Computed values

At the HSE06 level, Bi3GaSe6 (I4_1/amd, no. 141) shows a calculated bandgap of 0.8 eV.
According to rev-vdW-DF2, TiGePo (P4/nmm, no. 129) has a magnetization M of 0.0 Bohr magnetons per atom.
At the LDA level, K2W4O13 (P6, no. 168) (window: 50 70) shows a wavenumber of the most intense infrared band in the 50–70 cm⁻¹ region of 65 1/cm, an integrated molar absorption coefficient of the strongest IR line from 50 to 70 cm⁻¹ of 281 km/mol per formula unit, a summed intensity of all IR-active modes within 50–70 cm⁻¹ per unit volume of 2.11 km/mol per Å³, an intensity of the strongest IR band in the 50–70 cm⁻¹ region relative to the total IR intensity at all frequencies of 1 % and a frequency of the highest optical mode at q = 0 neglecting LO–TO splitting of 993 1/cm.
At the PBEsol level, Sr2RuRh4B4 (Fmmm, no. 69) shows a density ρ of 7.89 g/cc and a N(EF) of 0.41 per eV per atom.
At the PBEsol, from the optical spectrum level, Zr4P3Te (P-6m2, no. 187) (wavelength: 633, thickness: 10) shows a plasma frequency of the conduction electrons of 3.79 eV.
At the r2SCAN level, LiTl2 (I4/mmm, no. 139) shows a formation energy of -0.1 eV/atom.
According to a fit to the RPA's screening (on r²SCAN's bands), Cs4Te2Se3S (P1, no. 1) has a screening wavenumber of 1.13 Å⁻¹.
At the r2SCAN level, LaIrP (P2_13, no. 198) shows a density ρ of 9.58 g/cc, a cohesive energy of the solid of 6.17 eV/atom and a N(EF) of 0.43 per eV per atom.